First-principles data

Within PET-OMat-S (machine-learned potential), Mg3RhO6 (#148) is found to have a wavenumber of the lowest-lying optical phonon at the Brillouin zone centre (negative if imaginary) of 123.5 cm⁻¹.

Within PBEsol, NaAu3ZrTe4 (P-42m) is found to have a wavenumber of the lowest-lying optical phonon at the Brillouin zone centre (negative if imaginary) of 19.68 cm⁻¹.

Within r2SCAN, Li2Ta2SeS3 (#156) is found to have a wavenumber of the lowest-lying optical phonon at the Brillouin zone centre (negative if imaginary) of 44.51 cm⁻¹.

Within r²SCAN+D3(BJ), CSe2 (P42/mnm) (at 1 GPa) is found to have a wavenumber of the lowest-lying optical phonon at the Brillouin zone centre (negative if imaginary) of 42.62 cm⁻¹.

Within MACE-MPA-0 (machine-learned potential), CuGaSiTe4 (#82) is found to have a wavenumber of the lowest-lying optical phonon at the Brillouin zone centre (negative if imaginary) of 59.24 cm⁻¹.

Within MACE-MPA-0 (machine-learned potential), InGa2AlSb4 (#82) is found to have a wavenumber of the lowest-lying optical phonon at the Brillouin zone centre (negative if imaginary) of 55.97 cm⁻¹.

Within rev-vdW-DF2, Sc2S2Se (#160) is found to have a wavenumber of the lowest-lying optical phonon at the Brillouin zone centre (negative if imaginary) of 77.79 cm⁻¹.

Within PBEsol, Nb2GeAs3 (#115) is found to have a wavenumber of the lowest-lying optical phonon at the Brillouin zone centre (negative if imaginary) of 115.4 cm⁻¹.